First-principles data

## CaAl2I8 (space group C2/m)
r²SCAN+rVV10 results
K0: 9 GPa